Formula; Space group; Functional; Result
YSc2Sn; Cmcm, no. 63; r2SCAN; density of states at the Fermi level with spin-orbit coupling 0.64 per eV per atom
Au4AlSn5; C2/m, no. 12; r2SCAN; density of states at the Fermi level with spin-orbit coupling 0.36 per eV per atom
FeV5Te12; P21/m, no. 11; r2SCAN+rVV10; density of states at the Fermi level with spin-orbit coupling 0.39 per eV per atom
ScAu3Al7; R-3c; r2SCAN; density of states at the Fermi level with spin-orbit coupling 0.18 per eV per atom
In2SnSe4; C2/m; r2SCAN+rVV10; density of states at the Fermi level with spin-orbit coupling 0.04 per eV per atom
FrCu2F6; I41/amd, no. 141; r2SCAN; density of states at the Fermi level with spin-orbit coupling 0.11 per eV per atom
Sc5Pt4Au; P4/mmm, no. 123; r2SCAN; density of states at the Fermi level with spin-orbit coupling 0.53 per eV per atom
Pt2AgZn; R-3m, no. 166; r2SCAN; density of states at the Fermi level with spin-orbit coupling 0.46 per eV per atom
Sr2Ag4ZnSn3; P-4m2, no. 115; r2SCAN; density of states at the Fermi level with spin-orbit coupling 0.44 per eV per atom
Hf4Zr3In; Immm; r2SCAN; density of states at the Fermi level with spin-orbit coupling 0.98 per eV per atom
Sc6RhAu5; Cmmm, no. 65; r2SCAN; density of states at the Fermi level with spin-orbit coupling 0.56 per eV per atom
NaCuZrTe2S; C2/m, no. 12; r2SCAN; density of states at the Fermi level with spin-orbit coupling 0.12 per eV per atom
Ba2PdAu6Si; R-3m; r2SCAN; density of states at the Fermi level with spin-orbit coupling 0.37 per eV per atom
FrAuSn2; Cmcm, no. 63; r2SCAN; density of states at the Fermi level with spin-orbit coupling 0.20 per eV per atom
TiPt3Zn2; P4/mmm, no. 123; r2SCAN; "density of states at the Fermi level with spin-orbit coupling 0.34 per eV per atom; SOC-corrected cohesive energy 4.59 eV per atom"
Pu2ZnSi3; Fmmm, no. 69; r2SCAN; density of states at the Fermi level with spin-orbit coupling 0.69 per eV per atom